Computed values

Within r²SCAN+U, the (110) facet of LaNiO2(O2) (#2) (top layer O, then O and LaNi) is found to have a Δz of surface O (positive away from the slab center) of -0.20 Å.

Within HSE06 hybrid DFT, a boron-on-silicon substitution neighboring an interstitial lithium atom in alpha-quartz silica (#154) is found to have an ε(1+/0) − Ev of 0.68 eV and an Ec − ε(1+/0) of 7.10 eV.

Within r²SCAN+rVV10 with HSE06 band edges, a selenium-on-iodine substitution in Ba3S4I2 (#15) (in equilibrium with the phases into which the crystal would decompose) is found to have a defect formation energy at mid-gap of 0.14 eV.

An oxygen-on-nitrogen substitution in yttrium carbodiimide (#167) was studied in DD-RSH-CAM, where its ε(1+/1−) − Ev equals 4.40 eV and its Ec − ε(1+/1−) equals 2.34 eV.

Phosphorus diffusing interstitially in Ba2SrAl2P4 (#12) (path: the easiest) was studied in r²SCAN+rVV10 on a learned potential's paths, where its diffusion barrier equals 0.55 eV.

Within r2SCAN meta-GGA, a monoclinic Nb6C5(10-1) slab (#12) (top layer Nb, then Nb4C5) is found to have a Δz of surface Nb (positive away from the slab center) of -0.28 Å.

Within r2SCAN meta-GGA, a Zr3ZnIn2(100) slab (#123) (top layer 3 Zr, then ZnIn2 and, on the other side, top layer ZnIn2, then 3 Zr) is found to have a γ_avg of 1.72 J/m² and a mean tensile surface stress averaged over in-plane directions of 1.2 N/m.

Within r2SCAN meta-GGA, a Nb3VSe6(10-10) slab (#182) (top layer half a layer of Nb2Se4, then Nb2VSe4) is found to have an on-site magnetic moment μ of the outermost V atoms of 2.15 Bohr magnetons.